{"formula": "In₂Au₂CaSr", "sg": "#12", "xc": "MS1", "density of states within about 0.4 eV of the Fermi level [states/eV per atom]": 0.515}